[dielectric-dependent r²SCAN hybrid on r²SCAN geometries] InP (F-43m), screw-oriented perfect dislocation, Burgers vector 1/2⟨110⟩, line along ⟨110⟩, lowest core structure found, dipole array with cores 20 Å apart (remark: not checked against measurements; a split core, whose energy depends on the cell; the lowest core is split in two, so its energy depends on the cell): dislocation line energy (core + elastic) = 0.685 eV/Å
[r²SCAN on PBEsol geometries] Au (Fm-3m), 1/2⟨110⟩ 60° dislocation, Burgers vector 1/2⟨110⟩, line along ⟨110⟩, glide plane (111), dipole array with cores 22 Å apart (remark: not checked against measurements): dislocation line energy (core + elastic) = 0.288 eV/Å